DFT results

rev-vdW-DF2 gives the decomposition of surface-bound NH2N to surface-bound NHN and hydrogen adatom on Rh(100) a TS N···H distance (bond cleavage) of 1.38 Å, an absolute value of the transition-state imaginary frequency, frozen slab of 1099 cm⁻¹, a net adsorbate charge at the transition state from Bader analysis of -0.49 e and a zero-point energy contribution to the forward activation barrier of -0.13 eV.